DFT results

* O vacancy at the 180° domain wall on (100) in polar orthorhombic (Pca2₁) Hf0.5Zr0.5O2, with the tetragonal pattern reversed and the polar layers in register, cations ordered in planes that alternate along c, charge 0, defect at (0.25, 0.25, 0.25) of the non-polar parent's cell, 4-fold O site, one defect per 51 Å² of wall: HSE06 on r2SCAN+rVV10 geometries (remark: not checked against measurements) binding energy to the wall (positive if they attract) 0.102 eV, size of its energy difference between the two domains 0.024 eV
* isolated neutral Sn–Au atom pair, unrestricted formalism, lowest electronic state obtained: scalar-relativistic Hartree-Fock (remark: unlike r2SCAN's) net number of unpaired spins (0.6 Å apart) 3, net number of unpaired spins (1.5 Å apart) 3, net number of unpaired spins (1.6 Å apart) 3
* gaseous MoCl5(OEt): PBE0-D3(BJ) shortest Mo-Cl distance (centre to ligand) 2.282 Å, longest Mo-Cl distance (centre to ligand) 2.324 Å, Mo-O distance (centre to ligand) 1.800 Å, intrinsic atomic orbital charge on the central Mo 1.39 e, Bader charge on the central Mo 2.44 e
* monoclinic (P21/c) Hf0.5Zr0.5O2 with Al on 12.5% of the cation sites and Ta on 12.5% of the cation sites, stress-free, one quasi-random Hf12Zr12Al4Ta4O64 cell: DFT (LDA) mean static permittivity (at fixed strain) 19.1, lowest principal static permittivity (at fixed strain) 15.9, middle principal static permittivity (at fixed strain) 20.0, highest principal static permittivity (at fixed strain) 21.5